Computed values

Co3Ir (P4/mmm), on the lattice of Co3Cu | PBEsol | mean nearest-neighbour distance 2.416 angstrom | ⟨dNN⟩ (Ir site, 12-fold coordination) 2.516 angstrom
CrN (I4/mmm), +2.4% biaxial strain in the (001) plane, other dimensions held | LDA | mean nearest-neighbour distance 2.005 angstrom | shortest N–neighbor distance in the first coordination shell 2.005 angstrom | distance from nitrogen to the furthest atom in its first coordination sphere 2.059 angstrom
GdGa₂AlO₆ (Cm, No. 8), on the lattice of InGa2AlO6 | PBE | mean nearest-neighbour distance 1.893 angstrom | ⟨dNN⟩ (Gd site, 6-fold coordination) 2.249 angstrom
In₃GaAl₂P₆ (P3m1, No. 156), +2.25% shear strain between [11-20] and [0001] | PBEsol | mean nearest-neighbour distance 2.423 angstrom | shortest Al–neighbor distance in the first coordination shell 2.354 angstrom | distance from aluminum to the furthest atom in its first coordination sphere 2.430 angstrom
KLaHfBiO₆ (F-43m, No. 216), on the lattice of KLaHfFeO6 | PBEsol | mean nearest-neighbour distance 2.082 angstrom | ⟨dNN⟩ (Bi site, 6-fold coordination) 1.993 angstrom
antifluorite magnesium plumbide, +3% uniaxial strain along [001], other dimensions held | PBEsol | mean nearest-neighbour distance 2.987 angstrom | shortest Mg–neighbor distance in the first coordination shell 2.987 angstrom | distance from magnesium to the furthest atom in its first coordination sphere 2.987 angstrom
HfZrSi₂O₈ (P2, No. 3), on the lattice of HfTiSi2O8 | r2SCAN | mean nearest-neighbour distance 1.778 angstrom | ⟨dNN⟩ (Zr site, 6-fold coordination) 2.040 angstrom
ScTaV₂Re₂ (Imm2, No. 44), +1.12% shear strain between [001] and [010] | PBEsol | mean nearest-neighbour distance 2.688 angstrom | shortest Sc–neighbor distance in the first coordination shell 2.984 angstrom | distance from scandium to the furthest atom in its first coordination sphere 3.170 angstrom